A (1 1 -1)-oriented surface of monoclinic Fe1 Sb1 Te1 [P21/c, monoclinic] was studied in r²SCAN, where its work function φ equals 4.75 eV.

A (1 0 3)-oriented surface of tetragonal Ca1 Cu2 Si2 [I4/mmm, tetragonal] was studied in r²SCAN, where its work function φ equals 3.90 eV.

Within r²SCAN, a (1 1 1)-oriented surface of tetragonal Ga1 Ta1 Zn2 [P4/mmm, tetragonal] is found to have a work function φ of 4.71 eV.

Within r²SCAN, a (1 0 3)-oriented surface of tetragonal Al3 Mg2 Si5 [P4/mmm, tetragonal] is found to have a work function φ of 4.05 eV.

Within r²SCAN, a (1 1 2)-oriented surface of tetragonal As1 Mn1 Ni1 [P4/nmm, tetragonal] is found to have a work function φ of 4.49 eV.

A (0 1 3)-oriented surface of orthorhombic Ga1 Ho1 Sc1 [Pnma, orthorhombic] was studied in r²SCAN, where its work function φ equals 3.55 eV.

The (113) surface of Al2O [Fmmm] was studied in r²SCAN+rVV10, where its work function φ equals 4.58 eV.

Within r²SCAN, a (0 0 1)-oriented surface of orthorhombic Hf3 Ni1 O1 [Cmcm, orthorhombic] (without spin polarization) is found to have a work function φ of 3.21 eV.